[HSE06] oxygen vacancy (V_O) close to the interface between amorphous HfO₂ and amorphous In₃GaZn₂O₈, 2.0 Å into the amorphous In3GaZn2O8 from interface 2, total charge +1, reaction: H in the O vacancy → the vacancy + H on a nearby anion (remark: one path at one site in one model; may include a change elsewhere in the stack; not checked against measurements): E_a,fwd = 1.43 eV, energy of the transition state relative to the final state = 1.15 eV, E_FS − E_IS = 0.28 eV
[rev-vdW-DF2] a 2-atom Ti cluster on monolayer WSe2, unreacted with the surface (remark: the same calculation in r2SCAN+rVV10 missed its lab check): energy of the heaped or upright form less the flat-lying form = 0.77 eV
[r²SCAN] hexagonal Si₂Ta (space group P6₂22), native Ta interstitial (Taᵢ) (remark: not checked against measurements; a lower path may exist): activation volume of migration in the basal plane = 6.1 Å3, Vineyard prefactor of the jump rate, basal-plane hop = 14 THz, magnitude of the imaginary frequency at the saddle point for basal-plane migration = 2.0 THz
[r2SCAN+rVV10] otherwise clean GaN(10-10), reaction CH3* + H* → CH2* + H2(g) (elimination from an adsorbed fragment; the group's H leaves with the other site's H) at two bonded surface atoms (Ga-CH3 and N-H), 1.32 nm² cell (remark: other bonds change too): ZPE correction to the reaction energy, with separated products as the final state = -0.29 eV
[LC-ωPBE-D3(BJ)/SMD//B3LYP-D4] B(OH)₂–OB(OH)₂ + H₃O⁺(aq) (B–O acid hydrolysis, B₂O₃ cluster model), 3 additional explicit water molecules, 1 M etchant, associative pathway, not the lowest path found (remark: this method missed its lab check; probably too high, as the hydronium must stay beside the bond): ΔG‡ at 25 °C (maximum rise in G from the reactants or any prior minimum) = 73.7 kJ/mol
[transition-state theory on ωB97M-V//r2SCAN+rVV10] amorphous Si₃N₄ with 4.3 NH₂ and 4.3 NH per 100 Å² of surface, HfCl4 adsorbed on a full inhibitor layer of acetylacetone (enol) (bound by Hacac + NH2* → C5H7O2* + NH3; 3.4 per nm²), less one molecule per cell,, lateral cell area 1.16 nm², under 10 Pa of gas (remark: not checked against measurements; one patch of a glass that a learned potential made; the slab has a lower form; with estimated vibrations): lg θ_eq for molecular adsorption at 250 °C, with no reactions considered = -0.2
[r2SCAN+rVV10] (001)-oriented SrIrO₃/P4mm-PbTiO₃/SrIrO₃ heterostructure with IrO₂-terminated electrodes under short-circuit boundary conditions, 17 cation layers, PbO-terminated, cubic perovskite SrIrO₃ strained to match the film, abrupt interfaces, single domain (remark: not checked against measurements; a band edge is near the Fermi level in r2SCAN+rVV10, so carriers may spill into the film): out-of-plane polarisation at the film centre normalised to the bulk value = 82 %
[r²SCAN] amorphous In-Ga oxide (In:Ga = 1:2), O atom (bonded to 1 In and 2 Ga; 3.57 Å from the defect) at interstitial H (charge -1; as a hydroxyl; nearest metals Ga at 2.3 Å, Ga at 2.6 Å, Ga at 2.7 Å, In at 2.8 Å and Ga at 3.1 Å) (remark: such values missed their lab check; a learned potential made the glass; metals trap two of the electrons, and in HSE06 such forms are almost never as stable as charge +1; includes a lasting rearrangement of the glass; the sign means little, as η is near 1): ¹⁷O quadrupolar coupling constant C_Q = 3.32 MHz, EFG tensor asymmetry = 0.93
[TASK] a regular Hf atom (as a self-trapping site) near the interface of amorphous HfO2 on amorphous SiO2, 1.7 Å into the amorphous HfO2 from interface 1, at a site bonded to 6 O (remark: one site in one model; shallow levels aren't counted): equilibrium charge state for E_F = E_VBM of a-HfO₂ = 0.00 e, equilibrium charge state at E_F = E_C in a-HfO₂ = -2 e
[ωB97X-D3(BJ)] the transition state of the gas-phase protolysis SiH3N(CH3)2 + HI → SiH3I + HN(CH3)2, singlet path, step 2 of 2: absolute value of the imaginary frequency = 216 cm^-1, net Hirshfeld charge on the first reactant moiety = 0.20 e
[HSE06] zinc-blende SiGe (space group F-43m), B on Si's site next to a vacancy of Si, an ordered alloy, charge 0, spin 1/2, about Cs symmetry, nucleus: Si with 4 Ge at 2.39 to 2.44 Å, 5.91 Å from the atom with the most spin, mean of 2 alike (remark: the isotropic part lacks core polarization): smallest-magnitude principal value of the ²⁹Si hyperfine tensor = -11.6 MHz, ²⁹Si A-tensor principal component of second-largest magnitude = -12.1 MHz, ²⁹Si A-tensor eigenvalue of greatest magnitude = -24.6 MHz
[r²SCAN] N dangling bond (backed by three Ga) near the interface of Al₂SiO₅ on GaN(0001), 1.1 Å into the GaN from interface 2, the N face, (000-1), of GaN against Al2SiO5, total charge +1, reaction: among the atoms of N-H + H on an anion, a step that breaks N-H, Al-O, O-H, O-Al, Al-O and Al-O and forms N-H, Al-O, O-Al, Al-O, O-Al and O-H (remark: one path at one site in one model; a more direct path may be much lower; an end point may not be fully relaxed; more than one step, with one saddle converged; not checked against measurements): transition-state energy relative to an isolated neutral dangling bond, gas-phase H₂ and a hole at the valence-band maximum of GaN = -2.19 eV
[HSE06//r2SCAN+rVV10] initially clean monoclinic ZrO₂(-111) with 10.5 HBr per nm² adsorbed, reaction HBr(g) → HBr(surface, split or whole), 1.33 nm² slab cell (remark: not checked against measurements; a rebuilt layer, which a real surface needn't reach): coverage-averaged reaction energy, 0 → this coverage = -0.75 eV, mean reaction energy between 6.8 nm⁻² and this coverage = -0.06 eV
[r2SCAN+rVV10] polar orthorhombic HfO₂ (Pca2₁) with N on 3.12% of anion sites, charge-compensated by vacancies on 1.56% of O sites, Hf₃₂O₆₁N₂ periodic cell, no epitaxial constraint, relaxed lattice: mean Hf charge state from Bader partitioning, positive for electron loss = 2.71 e, mean O charge state from Bader partitioning, positive for electron loss = -1.37 e, mean N charge state from Bader partitioning, positive for electron loss = -1.74 e
[HSE06 on r2SCAN geometries] In-Zn-O in the amorphous phase (In:Zn at. ratio 1:3), Zn atom (with a share of the trapped electrons; neighbours O at 1.99, 2.04 and 2.05 Å; nearest metal Zn at 2.37 Å; 2.03 Å from the defect) at interstitial H (charge -1; as a hydroxyl; nearest metals Zn at 2.0 Å, Zn at 2.2 Å, Zn at 2.6 Å, In at 2.6 Å and Zn at 2.7 Å) (remark: such values missed their lab check; a learned potential made the glass; it may ionize in a larger cell; metals trap two of the electrons, and in HSE06 such forms are almost never as stable as charge +1): electric quadrupole interaction constant C_Q(⁶⁷Zn) = 18.7 MHz, EFG tensor asymmetry = 0.39
[harmonic transition-state theory on r2SCAN+rVV10//rev-vdW-DF2] elementary step CH₃C(CH₃)NH* + * → CH₃C(CH₃)N* + H* on W(110) (remark: the same calculation in rev-vdW-DF2 missed its lab check on barriers): log10(k_f/s⁻¹) at 200 °C = 8.1, log10(k_f/s⁻¹) at 300 °C = 9.0, log10(k_f/s⁻¹) at 400 °C = 9.7, common logarithm of the rate constant of the back reaction in s⁻¹ per site, at 300 °C and unit coverages = -2.7, log10 of the probability of reaction per surface impingement from the gas at 300 °C = 0.0
[PBEsol] PtSi (space group Pnma), W on Pt's site (remark: the crystal distorts easily, so it may depend on the cell): defect relaxation volume (192-site supercell) = 0.1 Å3, nearest defect atom–Si distance = 2.41 Å, displacement of the W defect atom from its site center = 0.09 Å, net atomic charge of the W defect atom from Bader analysis = 0.20 e
[r2SCAN+rVV10] B/P co-doped amorphous silica (3 B and 2 P per 14 Si, Si₂₈B₆P₄O₇₅ supercell), reaction P-O + H2O → P-OH + H-O of one molecule with one P-O bond, 3-bond average, typical sites (remark: this method missed its lab check on reaction energies; the glass is a bond-switching model): energy of reaction from the separated gas molecule and glass, negative when energetically favored = -0.51 eV
[PBEsol] OH-terminated amorphous SiO₂ (4.1 OH nm⁻²), band of the O-H stretch of weakly hydrogen-bonded OH bonded to Si (3 modes per cell) at the reacting site after the step O-H* + HfCl4 → O-HfCl3* + HCl, 1.5 nm² per periodic cell (remark: one small patch, and a learned potential made the glass; the product may have lower forms): average length of the stretching bonds = 0.980 Å
[HSE06] peroxide defect formed by hole self-trapping (charge state +2) in a-InGaZnO₄ (cooling rate 3 K/ps), within a few Å of an O site at E_V, initially d(O–Ga) = 1.82 Å and d(O–Zn) = 1.89, 1.90 Å (remark: a learned potential made the glass; not checked against measurements, and a related check on crystals missed; a single hole may be bound too weakly; one site in one model; includes a lasting rearrangement of the glass): effective correlation energy U = -0.54 eV
[RPBE] cubic Al (space group Fm-3m), sheared along [001] on (110), cell otherwise free to relax (remark: not checked against measurements; in r2SCAN an instability sets in before the peak): engineering shear strain γ at the ideal shear strength = 29.6 %
[PBEsol on r2SCAN geometries] cubic CTa (space group Fm-3m), vacancy-assisted Ru migration, replacing tantalum, with a tantalum-site vacancy as its partner (remark: not checked against measurements; activation energies built on it missed their lab check): 3D migration barrier = 4.95 eV, highest saddle-point energy for solute jumps, relative to the most stable solute–vacancy pair = 3.27 eV
[BEEF-vdW on rev-vdW-DF2 geometries] bare Co(0001) surface, ordered monolayer of the phosphonic acid C8H19O3P (R-PO(OH)2 → RPO3H* + ½ H2, R = octyl) (remark: this kind of calculation missed its lab check): packing density with the lowest energy per molecule among 3.17, 3.81 and 4.76 = 4.76 molecules/nm²
[r2SCAN+rVV10] short-circuited capacitor of tetragonal P4mm KNbO₃(001) with Ni-terminated NiAl(001) electrodes, thickness 17 cation planes, terminated by NbO₂, NiAl in the CsCl structure strained to match the ferroelectric, abrupt junctions, single-domain state, plane 1 at the interface that P points away from (remark: not checked against measurements): polar cation–anion off-centring along the film normal in cation layer 1 = 0.09 Å, polar cation–anion off-centring along the film normal in cation layer 2 = 0.10 Å, polar cation–anion off-centring along the film normal in cation layer 3 = 0.14 Å, polar cation–anion off-centring along the film normal in cation layer 4 = 0.09 Å, polar cation–anion off-centring along the film normal in cation layer 5 = 0.14 Å, polar cation–anion off-centring along the film normal in cation layer 6 = 0.08 Å
[PBE0-D3(BJ)//ωB97X-D3(BJ)] gas-phase dissociative ionization e⁻ + SiH3(dmp) → SiH3⁺ + dmp + 2 e⁻, dmp: 3-dimethylaminopropyl (remark: not checked against measurements): 0 K thermochemical limit for the reaction = 11.74 eV
[HSE06] O vacancy with added F near the amorphous SiO₂/amorphous InGaZnO₄ interface (model 2), 0.5 Å deep in a-InGaZnO₄, measured from interface 2 (remark: one site in one model; not checked against measurements): fluorine binding energy (positive when bound, relative to the free atom) for a charge-conserving reaction at q = +1 = 6.72 eV
[HSE06 on r2SCAN geometries] amorphous In-Ga-Zn-O (In:Ga:Zn = 3:1:2), O atom (bonded to 2 In and 1 Ga; 2.82 Å from the defect) at an O vacancy (charge +2; the missing O was bonded to 3 In and 1 Zn; nearest metals In at 2.4 Å, In at 2.5 Å, In at 2.6 Å, Zn at 2.8 Å and In at 3.5 Å) (remark: such values missed their lab check; a learned potential made the glass): ¹⁷O quadrupolar coupling constant C_Q = 5.66 MHz
[PBEsol] C11b MoSi₂ (112)[1-10] symmetric tilt grain boundary containing interstitial H, one solute per 0.82 nm² of boundary area (remark: not checked against measurements): ΔE_seg for the preferred segregation site, vs an interstitial site in bulk MoSi₂ (<0 = bound) = -0.97 eV
[PBEsol] OZn, P at the O position (P_O), charge state -1: on-site IFC of P (softest axis) = 15.4 eV/Å², on-site force constant of P along the intermediate principal axis = 15.5 eV/Å², maximum principal value of the onsite force-constant tensor Φ_ii of the phosphorus atom = 15.5 eV/Å²
[PBEsol ΔSCF on r2SCAN+rVV10 geometries] hydroxylated α-Al₂O₃ (0001) facet with bridge-bonded OH at a surface concentration of 15.3/nm², Si atom (in C4H12NSi; bonded to 2 H and N, and to O of the surface) of the adsorbed product of the step O-H* + SiH2(NEt2)2 → O-SiH2(NEt2)* + HNEt2, adsorption density 0.73 nm⁻² (remark: not checked against measurements; the product may have lower forms): core-level Si 2p3/2 binding-energy shift (relative to Si bonded to 2 H and 2 N in gaseous SiH2(NEt2)2) = -0.63 eV
[ωB97M-V/SMD//B3LYP-D4 with 12 explicit outer waters] aqueous species Sb(OH)₄(H₂O)₂⁺, geometry: octahedral, multiplicity: 1: average total charge on the outer waters (IAO analysis) = 0.46 e
[PW6B95-D3(BJ)//ωB97X-D3(BJ)] gas-phase reaction between RhCl(CO)₂ and SiH₂ yielding the insertion product Rh(SiH₂Cl)(CO)₂ (remark: the same calculation in ωB97M-V missed its lab check on transition metals' reaction enthalpies; the bond is only partly broken in the product): Δ_rH(298 K) = -310.0 kJ/mol